DFT results

At the HSE06 level, the hexagonal delafossite YCuO2(11-20) surface (7.0 Å slab) shows an electron affinity χ of 1.49 eV.
According to PBEsol, C on the N site (CN) (site 4 of 8) in monoclinic Y3Sc5N8 (No. 8) (on 1 of 16 sublattice sites) has a ΔE_sub of 4.10 eV.
According to HSE06, Ag on the Ca site (AgCa) in orthorhombic CaPbHf2O6 (No. 44) (on 1 of 4 sublattice sites) has a calculated largest eigenvalue gap in the neighborhood of the Fermi level of 4.011 eV, a calculated HOMO-LUMO gap of 0.100 eV and a largest atomic spin magnetic moment of 0.128 Bohr magnetons.
At the PBEsol level, the tetragonal Ti2Rh(0 0 1) surface (No. 139) (4.8 Å slab) shows an electronic density of states near the Fermi level (within about 0.2 eV) of 1.671 states/eV per atom.
According to PBEsol, orthorhombic Ti2TaNbO8 (No. 71) has a net magnetic moment μ of 0.08 μ_B/atom.
According to r2SCAN, triclinic In5AsP3Sb (No. 1) has an average bond length from P to its 4 closest atoms of 2.572 Å.
At the PBEsol level, the (100) surface of V2MoO6 (P42/mnm) (9.3 Å film) shows a vacuum work function of 5.64 eV.
According to PBEsol, the orthorhombic PuNiC2(0 1 0) surface (No. 38) (9.0 Å slab) has a mean NN distance of 1.795 Å, a slab thickness d between the centres of the outermost atoms of 7.862 Å and a shortest interatomic distance of 1.358 Å.
According to PBEsol, As on the Te site (AsTe) in tetragonal CaAl2Te4 (No. 97) (on 1 of 16 sublattice sites) has a calculated largest eigenvalue gap in the neighborhood of the Fermi level of 1.182 eV and a calculated HOMO-LUMO gap of 0.000 eV.
According to optB88-vdW, Al on the In site (AlIn) in cubic Ni3InN (No. 221) (on 1 of 8 sublattice sites) has an electronic density of states near the Fermi level (within about 0.4 eV) of 0.443 states/eV per atom.
At the HSE06 level, the tetragonal Mg3RhAg2(1 1 0) surface (No. 123) (11.2 Å slab) shows a vacuum work function of 3.96 eV.
At the HSE06 level, tetragonal HfTiMoCu (No. 99) shows an electronic density of states near the Fermi level (within about 0.2 eV) of 0.723 states/eV per atom and a Fermi-surface average of vF of 4.436 10⁵ m/s.
At the PBEsol level, hexagonal PtAu15 (No. 187) shows a bulk modulus of 178 GPa.
According to HSE06, rhombohedral Tl2MnSnCl6 (No. 148) (remark: not the ground state; doubtful: it includes the strain energy of another functional's geometry) has a heat of formation of -1.21 eV/atom.
At the LDA level, LaNi6Si4 (P-6m2) shows an electronic density of states near the Fermi level (within about 0.4 eV) of 0.577 states/eV per atom.
According to r2SCAN, Te on the P site (TeP) in trigonal BaSrAg2P2 (No. 164) (on 1 of 8 sublattice sites) has a ΔE_sub of 0.05 eV.
At the r²SCAN+D3(BJ)-ATM level, the neutral Cu interstitial (Cu_i) in monoclinic SrZn2F6 (No. 12) (36-atom cell, μi = μi(pure element)) shows a formation energy E_f of 3.91 eV.
At the MS1 level, the hexagonal potassium bismuthide(0001) surface (No. 194) (21.7 Å slab) (remark: doubtful: it includes the strain energy of another functional's geometry) shows a γ_surf of 0.18 J m⁻².
At the PET-MAD-S 1.6+D3(BJ) (machine-learned potential) level, ScIn2Al2N5 (Cm) shows a polycrystalline shear modulus in the Voigt-Reuss-Hill approximation of 74.33 GPa, an E_VRH of 194.2 GPa, a maximum zone-centre phonon frequency ω_max of the modelled cell of 722.1 cm^-1, a Hill-averaged Poisson ratio of 0.306, a polycrystalline longitudinal sound velocity of 7.223 km s⁻¹ and a polycrystalline transverse sound velocity of 3.818 km s⁻¹.
According to HSE12, the (100) surface of YPd7Si2 (I4/mmm) (6.0 Å film) has a vacuum work function of 4.37 eV.
At the SCAN+rVV10 level, HfVW2O10 (Cm) shows a calculated E_gap of 0.00 eV.
At the MS1 level, Br on the Cl site (BrCl) in a sheet of CoO8Cl2 (on 1 of 6 sublattice sites) shows a net spin magnetisation per cell of 9 Bohr magnetons and a largest atomic spin magnetic moment of 2.722 Bohr magnetons.
According to HSE06, trigonal BaCaPt2Ga2 (No. 164) has an electronic density of states near the Fermi level (within about 0.4 eV) of 0.492 states/eV per atom.
At the r²SCAN+D3(BJ) level, the (100) surface of Sn3Ge2Si (I-4m2) (6.5 Å film, hydrogen-capped) shows a surface energy γ relative to the bulk crystal and gas-phase H2 of 0.474 J m⁻².